Compound; Symmetry; System; Functional; Bader charge on Ag [e]; μ(Ag) [μB]; Trace of the relaxation volume tensor [Å^3]; Minimum Ag-N distance [Å]; Minimum Ag-Ta distance [Å]
Ta5N6; P63/mcm; Ag on Ta's site, the lowest of the inequivalent sites; r2SCAN meta-GGA; 0.61; 0; 4.8; 2.27; 2.84